Calculated properties

compound	space group	system	theory	remark	result	observed
BAl2N2As	P3m1	-	SevenNet-0 (machine-learned potential)	-	bulk modulus B0 158 GPa	-
Ba2MnGa2O6	R-3m	-	LDA	-	magnetic moment 0.27 μ_B/atom	-
Bi3In3ZrTe8	R-3m	-	r²SCAN	-	density 6.614 g/cc; mean nearest-neighbour (NN) spacing 3.090 Å; unit cell dimension a 8.895 Å; unit cell dimension c 22.90 Å; mean Bi-site bond distance (CN = 6) 3.162 Å	-
Fe6BP2	P-62m	spins ferromagnetic	r2SCAN-L	doubtful: it includes the strain energy of another functional's geometry	enthalpy of formation -0.30 eV atom⁻¹	-
Hf5FeAg4	P4/mmm	-	MS-B86bl	doubtful: it includes the strain energy of another functional's geometry	enthalpy of formation -0.07 eV atom⁻¹	-
proustite silver orthothioarsenite	-	-	r²SCAN	doubtful	average electron effective mass 0.47 m₀	-
InPS	C2/m	-	r2SCAN+D3(BJ)	-	density 3.949 g/cc; mean nearest-neighbour (NN) spacing 2.443 Å; unit cell dimension a 11.88 Å; b 3.595 Å; unit cell dimension c 7.591 Å; angle β between the conventional lattice vectors a and c 112.6 deg	-
MgC2	P42/mnm	+0.8% biaxial strain in the (001) plane	MGGAC	-	strong optical absorption onset E_onset at 10 μm⁻¹ 5.300 eV; R at 589 nm 11.95 %; refractive index n (λ = 589 nm) 2.057; Im(ñ) at 589 nm 0.000; refractive index n (λ = 193 nm) 2.685; Im(ñ) at 193 nm 0.858	-
CdIrLi2	I4/mmm	-	RPA@r2SCAN	-	enthalpy of formation -0.07 eV atom⁻¹	-
CoIrNiSi6	P3m1	-	r²SCAN	-	density 6.522 g/cc; mean nearest-neighbour (NN) spacing 2.313 Å; unit cell dimension a 3.848 Å; unit cell dimension c 9.499 Å; mean Ir-site bond distance (CN = 8) 2.432 Å	-
hcp nickel	-	-	r2SCAN+SOC	-	theoretical band gap 0.00 eV	Ni (phase not stated): band gap 0 eV (a metal, no gap)
Ca6Mg2CN	P4/mmm	at 0.5 GPa	HSE06	-	N(E) within ~0.2 eV of EF 0.660 states/eV per atom	-
ruthenium diselenide	P-3m1	-	r2SCAN+D3(BJ)	-	density 7.444 g/cc; mean nearest-neighbour (NN) spacing 2.478 Å; unit cell dimension a 3.551 Å; unit cell dimension c 5.291 Å; shortest Ru nearest-neighbor distance 2.478 Å	RuSe2 (pyrite, Pa-3): density 8.25 g/cm³
Ca4Ni4Cd	C2/m	-	LDA	doubtful: it includes the strain energy of another functional's geometry	enthalpy of formation -0.13 eV atom⁻¹	-
MgCdZn2S4	I-42m	+0.75% biaxial strain in the (001) plane	r²SCAN	-	directionally averaged hole effective mass (harmonic mean) 0.487 m₀; strain energy per atom 0.484 meV per atom; half-trace of the in-plane stress tensor (compression negative) 0.530 GPa	-
SrRuFeO6	P-31c	-	r²SCAN	-	density 4.795 g/cc; mean nearest-neighbour (NN) spacing 1.933 Å; unit cell dimension a 5.011 Å; unit cell dimension c 10.85 Å	-